Computed values

DFT (r2SCAN) predicts that orthorhombic Fe3N2S (Cmc21) has a net magnetic moment μ of 0.00 μ_B/atom.

DFT (r2SCAN) gives tetragonal LiSrCuO2 (I4/mmm) a net magnetic moment μ of 0.00 μ_B/atom.

r2SCAN+rVV10 gives rhombohedral GaSiSb (R-3m) a net magnetic moment μ of 0.00 μ_B/atom.

DFT (r2SCAN) gives PtGeO3 (R-3) a net magnetic moment μ of 0.00 μ_B/atom.

r2SCAN+U gives monoclinic Cu2FeGa3O8 (C2/m) a net magnetic moment μ of 0.00 μ_B/atom.

DFT (r2SCAN) gives orthorhombic NaCdBi (Pnma) a net magnetic moment μ of 0.00 μ_B/atom.

DFT (r2SCAN) gives cubic V3Co (Fm-3m) a net magnetic moment μ of 0.20 μ_B/atom.

DFT (r2SCAN) predicts that tetragonal vanadium dodecaberyllide (I4/mmm) has a net magnetic moment μ of 0.00 μ_B/atom.

DFT (r2SCAN) predicts that tetragonal Sc2FeRh4AlB2 (P4/mbm) has a net magnetic moment μ of 0.00 μ_B/atom.

r2SCAN+U gives monoclinic CrRh3O6 (P2/c) a net magnetic moment μ of 0.00 μ_B/atom.

DFT (r2SCAN) predicts that monoclinic NiRhSe4 (P21/c) has a net magnetic moment μ of 0.00 μ_B/atom.

r2SCAN+U predicts that Ba2FeCrO5 (P-3m1) has a net magnetic moment μ of 0.00 μ_B/atom.